Calculated properties

We ran transition-state theory on r2SCAN+rVV10 on tetrakis(dimethylamido)hafnium adsorbed on a full inhibitor layer of (dimethylamino)trimethylsilane (bound by SiMe3(NMe2) → SiC3H9* + C2H6N*; 1.2 per nm²) on W(110) surface covered by half a monolayer of oxygen on triply coordinated sites in a (2×1) pattern (surface cell area 1.70 nm², p = 10 Pa) (remark: not checked against measurements; with estimated vibrations) and found that its log10 of the equilibrium fractional coverage by the intact molecule, ignoring reactions (250 °C) is -7.3. When H2 adsorbed on a full inhibitor layer of (diethylamino)trimethylsilane (bound by SiMe3(NEt2) → SiC7H18N* + ½ H2; 1.9 per nm²) on clean Ru(0001) (surface cell area 1.57 nm², p = 10 Pa) is calculated with transition-state theory on r2SCAN+rVV10 (remark: this method missed its lab check on layers' densities and losses; includes a rearrangement of the surface; the adsorbed molecule has a nearly broken bond), the log10 of the equilibrium fractional coverage by the intact molecule, ignoring reactions (250 °C) is -9.1. We ran transition-state theory on rev-vdW-DF2//r2SCAN+rVV10 on MoCl5 adsorbed on a full inhibitor layer of (dimethylamino)dimethyl(3,3,3-trifluoropropyl)silane (bound by SiMe2(C2H4CF3)(NMe2) + H* → SiC5H10F3* + C2H7N; 2.1 per nm²) on amorphous SiO₂ with 4.1 OH/nm² (surface cell area 1.45 nm², p = 10 Pa) (remark: not checked against measurements; one patch of a glass that a learned potential made; the slab has a lower form; with estimated vibrations) and found that its log10 of the equilibrium fractional coverage by the intact molecule, ignoring reactions (400 °C) is -9.8. When HfCl4 adsorbed on a full inhibitor layer of ethanol (bound by EtOH + OH* → C2H5O* + H2O; 3.4 per nm²) on amorphous MoO₃ with 4.1 OH/nm² (model of the native oxide on Mo) (surface cell area 1.46 nm², p = 10 Pa) is calculated with transition-state theory on r2SCAN+rVV10 (remark: not checked against measurements; one patch of a glass that a learned potential made; with estimated vibrations), the log10 of the equilibrium fractional coverage by the intact molecule, ignoring reactions (250 °C) is 0.0. When tetrakis(dimethylamido)hafnium adsorbed on a full inhibitor layer of 3-hexyne (bound by hexyne + H* → C6H11*; 3.1 per nm²) on TiN(111) surface with a full O monolayer at bulk-continuation N sites, one in three O present as O-H (surface cell area 1.62 nm², p = 10 Pa) is calculated with transition-state theory on rev-vdW-DF2//r2SCAN+rVV10 (remark: not checked against measurements; with estimated vibrations), the log10 of the equilibrium fractional coverage by the intact molecule, ignoring reactions (250 °C) is -10.3. We ran transition-state theory on HSE06-D3(BJ)//r2SCAN+rVV10 on trimethylgallium adsorbed on a full inhibitor layer of (dimethylamino)trimethylsilane (bound by SiMe3(NMe2) + H* → SiC3H9* + C2H7N; 2.5 per nm²), less one molecule per cell, on amorphous HfO2 with 6.7 OH per nm² (1.19 nm² cell, gas at 10 Pa) (remark: not checked against measurements; one patch of a glass that a learned potential made; with estimated vibrations) and found that its log10 of the equilibrium fractional coverage by the intact molecule, ignoring reactions (250 °C) is -4.3. We ran transition-state theory on optB88-vdW//r2SCAN+rVV10 on Mo(CO)6 adsorbed on a full inhibitor layer of octylphosphonic acid (bound by OctPO3H2 + NH2* → PC8H18O3* + NH3; 4.3 per nm²) on amorphous Si₃N₄ with 4.3 NH₂ and 4.3 NH per 100 Å² of surface (surface cell area 1.16 nm², p = 10 Pa) (remark: not checked against measurements; one patch of a glass that a learned potential made; the slab has a lower form; with estimated vibrations) and found that its log10 of the equilibrium fractional coverage by the intact molecule, ignoring reactions (250 °C) is -7.3. We ran transition-state theory on rev-vdW-DF2//r2SCAN+rVV10 on bis(ethylcyclopentadienyl)ruthenium adsorbed on a full inhibitor layer of butyltrihydroxysilane (bound by Si(nBu)(OH)3 → SiC4H11O3* + ½ H2; 5.4 per nm²), less one molecule per cell, on clean Cu(111) (surface cell area 1.48 nm², p = 10 Pa) (remark: not checked against measurements; the reference layer relaxed to a lower form; with estimated vibrations) and found that its log10 of the equilibrium fractional coverage by the intact molecule, ignoring reactions (250 °C) is -10.6. When MoCl5 adsorbed on a full inhibitor layer of 1-hexene (bound by BuCHCH2 → BuCHCH2*; 3.3 per nm²), less one molecule per cell, on clean Mo(110) (surface cell area 1.54 nm², p = 10 Pa) is calculated with transition-state theory on r2SCAN+rVV10 (remark: not checked against measurements; the inhibitors move aside, over an unknown barrier; with estimated vibrations), the log10 of the equilibrium fractional coverage by the intact molecule, ignoring reactions (400 °C) is 0.0. We ran transition-state theory on r2SCAN+rVV10 on MoO2Cl2 adsorbed on a full inhibitor layer of (dimethylamino)trimethylsilane (bound by SiMe3(NMe2) → SiC5H14N* + ½ H2; 0.9 per nm²) on bare NiSi(010), in the setting Pnma, whose b is the shortest axis (1.13 nm² cell, gas at 10 Pa) (remark: not checked against measurements; the slab has a lower form; with estimated vibrations) and found that its log10 of the equilibrium fractional coverage by the intact molecule, ignoring reactions (400 °C) is 0.0.